First-principles data

| Formula | System | Functional | Nitrogen–scandium bond distance in the defect center [Å] |
|---|---|---|---|
| MgO | Sc-N pair (ScMg–NO), charge 0, C4v symmetry | RPBE at r2SCAN's lattice | 1.998 |